DFT results

Task: estimate the DFT (r2SCAN) result for the (001) surface of MnFeGe (Pmmn) (ending in Mn over Ge).
Answer: local magnetic moment of the topmost Mn atoms 3.73 μ_B and local magnetic moment of the topmost Fe atoms 2.58 μ_B

Task: estimate the DFT (r2SCAN) result for the (101̄1) Cu1 H1 O4 P1 surface (R3̄) (terminated by CuHO₂ over O and O).
Answer: local magnetic moment of the topmost Cu atoms 0.58 μ_B

Q: What does r²SCAN+U+rVV10 give for the (100) Br5 Co1 Cs3 surface (I4/mcm) (terminated by Cs over 2 Br)?
A: The local magnetic moment of the topmost Co atoms is 2.59 μ_B.

Q: What does DFT (r2SCAN) give for the (110) As1 Mn1 Pd2 surface (Fm3̄m) (terminated by As1 Mn1 Pd2 over As1 Mn1 Pd2)?
A: The local magnetic moment of the topmost Mn atoms is 4.36 μ_B.

Task: estimate the r²SCAN+U result for the (01-1) surface of BaCr2(P2O7)2 (P-1) (ending in O (out of CrO) over Cr (out of CrO) and O).
Answer: local magnetic moment of the topmost Cr atoms 2.30 μ_B

Q: What does r²SCAN+rVV10 give for the (02-21) surface of C8H2Mn2O6 (R-3) (ending in half a plane of O over O, half a plane of O, C, H, Mn, HO, Mn, HC, O, C, C2O2, 2 C, MnC, C, O, CO, 2 C, 2 C, CO, O, C, MnC, 2 C, C2O2, C, O, HC, Mn, HO, Mn, H, C, 2 O, O, O, 2 O and C)?
A: The local magnetic moment of the topmost Mn atoms is 3.85 μ_B.

Q: What does DFT (r2SCAN) give for the (112̄0) Fe1 La3 S7 Si1 surface (P6₃) (terminated by La over La and S)?
A: The local magnetic moment of the topmost Fe atoms is 2.94 μ_B.

Task: estimate the DFT (r2SCAN) result for the (10-11) surface of NiMnSe2 (P-3m1) (ending in half a plane of Ni over Se).
Answer: local magnetic moment of the topmost Ni atoms 0.94 μ_B and local magnetic moment of the topmost Mn atoms 4.09 μ_B

Task: estimate the DFT (r2SCAN) result for the (101) As2 Ca1 Co2 surface (I4/mmm) (terminated by As over Co).
Answer: local magnetic moment of the topmost Co atoms 1.43 μ_B

Q: What does r²SCAN+rVV10 give for the (110) surface of U(P2S6)2 (I41/a) (ending in half a plane of S over half a plane of S, S, P, P, S, S, S, U, S, S, S, P, P, S and 2 S)?
A: The local magnetic moment of the topmost U atoms is 1.91 μ_B.

Q: What does DFT (r2SCAN) give for the (001) surface of MgCo2Si (P4/mmm) (ending in half a plane of Mg over Co)?
A: The local magnetic moment of the topmost Co atoms is 0.60 μ_B.

Task: estimate the DFT (r2SCAN) result for the (101̄) Ca2 Mn1 Nb1 O6 surface (P2₁/c) (terminated by 2 O over O).
Answer: local magnetic moment of the topmost Mn atoms 3.03 μ_B

Q: What does r²SCAN+U give for the (201) Ca2 O4 V1 surface (Pbam) (terminated by Ca over O)?
A: The local magnetic moment of the topmost V atoms is 0.75 μ_B.

Q: What does r²SCAN+U give for the (100) F3 O1 W1 surface (P2₁2₁2₁) (terminated by F (out of OF) over F, F, W, O (out of OF), OF, W, F, F, F, F, W, OF and OF)?
A: The local magnetic moment of the topmost W atoms is 0.43 μ_B.

Q: What does DFT (r2SCAN) give for the (110) Ga1 Mn3 N1 surface (Pm3̄m) (terminated by half a plane of Mn over MnGaN)?
A: The local magnetic moment of the topmost Mn atoms is 3.39 μ_B.

Task: estimate the r²SCAN+U result for the (110) cubic perovskite SrMnO₃ surface (terminated by half a plane of O over SrMnO).
Answer: local magnetic moment of the topmost Mn atoms 2.34 μ_B

Task: estimate the r²SCAN+U result for the (010) O4 Ta1 V1 surface (C2/m) (terminated by half a plane of O4 Ta1 V1 over O4 Ta1 V1).
Answer: local magnetic moment of the topmost V atoms 1.45 μ_B

Q: What does DFT (r2SCAN) give for the (011) Co1 O4 Pd1 Zn1 surface (Imma) (terminated by half a plane of Pd over Zn)?
A: The local magnetic moment of the topmost Pd atoms is 0.62 μ_B.

Task: estimate the DFT (r2SCAN) result for the (100) Co2 In5 Zr4 surface (P2/m) (terminated by half a plane of In over In and Zr).
Answer: local magnetic moment of the topmost Co atoms 1.09 μ_B

Task: estimate the DFT (r2SCAN) result for the (110) Cu6 Mg1 O8 surface (Fm3̄m) (terminated by half a plane of O over half a plane of Cu, half a plane of O and Cu₂MgO₄).
Answer: local magnetic moment of the topmost Cu atoms 0.50 μ_B

Task: estimate the r²SCAN+U result for the (11-1) surface of Cu2CoSiO5 (C2/m) (ending in half a plane of Cu over Cu and O).
Answer: local magnetic moment of the topmost Cu atoms 0.19 μ_B and local magnetic moment of the topmost Co atoms 2.50 μ_B

Q: What does DFT (r2SCAN) give for the (110) Ir1 O6 Pt1 Sr2 surface (C2/m) (terminated by half a plane of Pt over O)?
A: The local magnetic moment of the topmost O atoms is 0.12 μ_B.

Q: What does r²SCAN+U give for the (100) Nd1 O3 Ti1 surface (Pnma) (terminated by 2 O over Nd) (remark: 4f moments left out)?
A: The local magnetic moment of the topmost Ti atoms is 0.55 μ_B.

Task: estimate the r²SCAN+rVV10 result for the (001) surface of GdTe2 (P4/nmm) (ending in Te over Gd).
Answer: local magnetic moment of the topmost Gd atoms 7.06 μ_B

Task: estimate the DFT (r2SCAN) result for the (110) surface of Mg2RuO4 (P4122) (ending in half a plane of Mg over Mg2Ru2O6).
Answer: local magnetic moment of the topmost Ru atoms 1.06 μ_B

Task: estimate the DFT (r2SCAN) result for the (001) surface of TiCu2 (Cmcm) (ending in TiCu2 over TiCu2).
Answer: local magnetic moment of the topmost Ti atoms 0.69 μ_B

Task: estimate the DFT (r2SCAN) result for the (101̄1) D019 Fe₃Ga surface (P6₃/mmc) (terminated by 2 Fe over FeGa).
Answer: local magnetic moment of the topmost Fe atoms 2.91 μ_B

Task: estimate the r²SCAN+U result for the (110) surface of ZrVO4 (C2/m) (ending in O over O and V).
Answer: local magnetic moment of the topmost V atoms 0.73 μ_B

Task: estimate the r²SCAN+U result for the (100) surface of ZnMn2F6 (P42/mnm) (ending in 3 F over ZnMn2).
Answer: local magnetic moment of the topmost Mn atoms 4.13 μ_B

Task: estimate the DFT (r2SCAN) result for the (0001) In1 O6 Ru2 surface (P3̄m1) (terminated by In over 3 O).
Answer: local magnetic moment of the topmost Ru atoms 0.74 μ_B

Q: What does DFT (r2SCAN) give for the (100) Ba2 Bi1 Ir1 O6 surface (P1̄) (terminated by half a plane of Bi over O)?
A: The local magnetic moment of the topmost Ir atoms is 0.73 μ_B.

Task: estimate the r²SCAN+U result for the (111̄) Ag2 Mn1 O4 Zn1 surface (P2/m) (terminated by O over O and Ag₂ZnMn).
Answer: local magnetic moment of the topmost Mn atoms 2.65 μ_B